Calculated properties

r²SCAN+rVV10 gives one Ne atom on free-standing monolayer 1H-WS2 with two S vacancies, one in each face and as close as they can be (TS geometry for crossing the membrane) (remark: bonds of the sheet break open; new bonds form within the sheet) a harmonic wavenumber of the guest with the sheet held still (highest mode) of 320 cm-1 and a harmonic wavenumber of the guest with the sheet held still (2nd highest mode) of 166 cm-1.
r²SCAN+rVV10 gives one He atom on free-standing monolayer h-BN with a four-atom hole (one N and its three neighbours) whose 6 rim atoms are replaced by O (at the transition state for passing through) a harmonic wavenumber of the guest with the sheet held still (highest mode) of 287 cm-1, a harmonic wavenumber of the guest with the sheet held still (2nd highest mode) of 258 cm-1 and an imaginary wavenumber along the path with the sheet held still of 148 cm-1.
r²SCAN+rVV10 gives one Ar atom on substrate-free graphene with a hexagonal six-vacancy cluster and N_C substitutions at its 6 rim sites (TS geometry for crossing the membrane) a harmonic wavenumber of the guest with the sheet held still (highest mode) of 198 cm-1 and a harmonic wavenumber of the guest with the sheet held still (2nd highest mode) of 188 cm-1.
r²SCAN+rVV10 gives one He atom on free-standing graphene with a six-atom hole (one ring) whose 6 rim atoms are replaced by O (at the transition state for passing through) a harmonic wavenumber of the guest with the sheet held still (highest mode) of 149 cm-1 and a harmonic wavenumber of the guest with the sheet held still (2nd highest mode) of 115 cm-1.
r²SCAN+rVV10 predicts that one F atom on free-standing monolayer 1H-MoS2 with O in place of one S of the upper face (at the transition state for passing through) has a harmonic wavenumber of the guest with the sheet held still (highest mode) of 379 cm-1, a harmonic wavenumber of the guest with the sheet held still (2nd highest mode) of 350 cm-1 and a harmonic wavenumber of the guest with the sheet held still (3rd highest mode, negative if imaginary) of -156 cm-1.
r²SCAN+rVV10 predicts that a free-standing h-BN monolayer with one N vacancy and one Si atom on its surface (TS for traversing the defect, its two faces distinct once relaxed, one named upper by convention) has a harmonic wavenumber of the guest with the sheet held still (highest mode) of 696 cm-1, a harmonic wavenumber of the guest with the sheet held still (2nd highest mode) of 695 cm-1 and a harmonic wavenumber of the guest with the sheet held still (3rd highest mode, negative if imaginary) of -104 cm-1.
r²SCAN+rVV10 predicts that atomic sulfur (one atom) on a pristine freestanding monolayer h-BN nanosheet (at the landing position) has a harmonic wavenumber of the guest with the sheet held still (highest mode) of 351 cm-1, a harmonic wavenumber of the guest with the sheet held still (2nd highest mode) of 117 cm-1 and a harmonic wavenumber of the guest with the sheet held still (3rd highest mode) of 111 cm-1.
r²SCAN+rVV10 predicts that a single H2S molecule on pristine free-standing 2D SiO2 (hexagonal bilayer) (TS geometry for crossing the membrane) has a harmonic wavenumber of the guest with the sheet held still (highest mode) of 2738 cm-1, a harmonic wavenumber of the guest with the sheet held still (2nd highest mode) of 2679 cm-1, a harmonic wavenumber of the guest with the sheet held still (3rd highest mode) of 1204 cm-1, a harmonic wavenumber of the guest with the sheet held still (4th highest mode) of 395 cm-1, a harmonic wavenumber of the guest with the sheet held still (5th highest mode) of 383 cm-1 and a harmonic wavenumber of the guest with the sheet held still (6th highest mode) of 334 cm-1.